[r2SCAN+rVV10] T-phase (P4mm) PbTiO3 (001) layer between two grounded Rh (001) contacts, 17 cation planes thick, ending in PbO, fcc Rh strained to fit the film, abrupt single-domain model, at the interface that the polarization points toward (remark: not checked against measurements): areal density of contacts between lead in the film and rhodium in the electrode = 6.6 per nm², minimum Pb(film)–Rh(electrode) interatomic distance d_min = 2.65 Å, average Pb(film)–Rh(electrode) contact distance = 2.65 Å